{"compound": "amorphous InGaO_x (In/Ga = 2/1)", "system": "O atom (bonded to 2 In and 2 Ga at 1.84 to 2.52 Å), quenched sample no. 8, free of defects", "method": "r2SCAN with semicore states", "remark": "such values missed their lab check; a learned potential made the glass", "nuclear quadrupole coupling constant C_Q of ¹⁷O [MHz]": -3.93}